Within revTPSS, Ge1 Hf1 O8 Si2 (#156) is found to have a hole effective mass (harmonic mean over directions) of 1.725 mₑ.

An ultrathin sheet of Mo4 S6 Se1 Te1 (under an in-plane biaxial strain of +3%) was studied in GGA-PBE (remark: doubtful), where its ionisation energy equals 5.83 eV.